Calculated properties

According to PBE+D3(BJ), a sheet of InSbSe2Te (two layers, turned 180°, Te over Se) (remark: doubtful) has an ionization energy of 5.62 eV.